First-principles data

| crystal | symmetry | method | result |
|---|---|---|---|
| Ba<sub>3</sub>Ru<sub>8</sub>Sc<sub>10</sub> | No. 123 | DFT (r2SCAN) | formation enthalpy -0.44 eV per atom |
| (201)-oriented As<sub>42</sub>OsRe<sub>16</sub>W surface | No. 8 | r2SCAN+rVV10 | specific surface energy 1.35 J m-2 |
| Bi<sub>2</sub>MgTe<sub>4</sub> | No. 12 | r2SCAN+rVV10 | modulus of elasticity in shear 14 GPa; Young's modulus 37 GPa |
| IPbSbSeTe | No. 62 | hybrid DFT (HSE06) | theoretical VBM–CBM gap 1.65 eV |
| Ca<sub>2</sub>Ga<sub>2</sub>O<sub>5</sub> | No. 46 | hybrid DFT (HSE06) | average volume per atom 12.1 Å3/atom |
| Hf<sub>2</sub>O<sub>8</sub>PbSi | No. 121 | DFT (r2SCAN) | calculated density 9.06 g/cc; energy above the lowest-energy combination of other phases 103 meV/atom; atomization energy per atom 6.39 eV per atom |
| (20-1)-oriented GdIn<sub>7</sub>SSe<sub>19</sub> surface | No. 4 | DFT (r2SCAN) | specific surface energy 0.04 J m-2 |
| ThZrO4 | P2/c | DFT (r2SCAN) | modulus of elasticity in shear 73 GPa; Young's modulus 191 GPa |
| KNdTe<sub>2</sub> | No. 166 | hybrid DFT (HSE06) | energy above the lowest-energy combination of other phases -130 meV/atom |
| (001)-oriented Ag<sub>10</sub>O<sub>13</sub>Si<sub>4</sub> surface | No. 2 | DFT (r2SCAN) | specific surface energy 0.51 J m-2 |
| I<sub>4</sub>KTl | No. 107 | r2SCAN+rVV10 | calculated density 4.84 g/cc; energy above the lowest-energy combination of other phases 31 meV/atom; atomization energy per atom 2.30 eV per atom |
| CaGeHf<sub>2</sub>O<sub>7</sub> | No. 63 | DFT (r2SCAN) | formation enthalpy -3.24 eV per atom |
| Cu<sub>2</sub>Te<sub>4</sub>W | No. 121 | hybrid DFT (HSE06) | theoretical VBM–CBM gap 1.02 eV |
| NPt<sub>2</sub>Zr<sub>2</sub> | No. 164 | DFT (r2SCAN) | bulk modulus 166 GPa |
| (100)-oriented AlLiSb<sub>2</sub>Zn surface | No. 115 | DFT (r2SCAN) | specific surface energy 0.52 J m-2 |
| (11-1)-oriented B<sub>5</sub>Gd<sub>2</sub> surface | No. 14 | DFT (r2SCAN) | specific surface energy 1.59 J m-2 |
| Be<sub>10</sub>Mg<sub>3</sub>N<sub>8</sub> | No. 164 | DFT (r2SCAN) | formation enthalpy -1.02 eV per atom |
| C38-type manganese aluminum germanide | - | a learned potential, on slabs that it relaxed and DFT didn't | average surface energy of the equilibrium crystal shape from slabs relaxed with a machine-learned potential rather than DFT 1.50 J m-2; Wulff area fraction of the main facet family from slabs relaxed with a machine-learning potential but not with DFT 59 %; equilibrium crystal shape (ECS) flatness (slabs relaxed by ML potential, not DFT) 1; elongation of the Wulff construction from slabs optimized with a machine learning interatomic potential but not with DFT 1.11; sphericity of the equilibrium crystal shape from slabs relaxed with a machine-learning potential rather than DFT 0.94 |
| Cu2TiSi4O12 | C2/m | r2SCAN+U+rVV10 | modulus of elasticity in shear 28 GPa; Young's modulus 73 GPa |
| As<sub>2</sub>CsLa<sub>4</sub>Te<sub>3</sub> | No. 166 | DFT (r2SCAN) | bulk modulus 44 GPa |
| N<sub>4</sub>Si<sub>2</sub>Ti | No. 164 | DFT (r2SCAN) | net spin moment 0.00 μB/atom |
| KNb<sub>4</sub>S<sub>4</sub>Ta<sub>10</sub> | No. 123 | DFT (r2SCAN) | net spin moment 0.00 μB/atom |
| MgIn2(P2S6)2 | P2 | r2SCAN+rVV10 | formation enthalpy -0.60 eV per atom |
| Co<sub>8</sub>Ge | No. 139 | DFT (r2SCAN) | calculated density 9.00 g/cc; energy above the lowest-energy combination of other phases 48 meV/atom; atomization energy per atom 4.61 eV per atom; density of states at the Fermi level 0.63 per eV per atom |
| Ga<sub>2</sub>GeO<sub>5</sub> | No. 174 | DFT (r2SCAN) | modulus of elasticity in shear 51 GPa; Young's modulus 131 GPa |
| (211)-oriented CsCl-type GaRu surface | - | DFT (r2SCAN) | electron work function 4.61 eV |
| (106)-oriented CdN<sub>6</sub>Sn<sub>3</sub>Zn<sub>2</sub> surface | No. 122 | r2SCAN+rVV10 | specific surface energy 1.86 J m-2 |
| Cd<sub>4</sub>Cu<sub>4</sub>GeIn<sub>4</sub>Li<sub>2</sub>Se<sub>16</sub>Zn | No. 25 | r2SCAN+rVV10 | net spin moment 0.00 μB/atom |
| Ga<sub>2</sub>GeSe<sub>2</sub> | No. 156 | r2SCAN+rVV10 | average volume per atom 24.3 Å3/atom |
| MgSb6 | C2/m | r2SCAN+rVV10 | weighted surface energy of the Wulff shape 0.32 J m-2; percentage area of the main crystallographic form in the equilibrium habit 28 %; flatness of the Wulff polyhedron 1.02; elongation of the Wulff shape 1.15; sphericity of the Wulff shape 0.92; ΔE<sub>f</sub> (5 nm particle) 0.148 eV per atom |
| IrF3 | Pm-3m | hybrid DFT (HSE06) | theoretical VBM–CBM gap 1.57 eV |
| (210)-oriented CoFeSi surface | No. 62 | DFT (r2SCAN) | specific surface energy 1.83 J m-2 |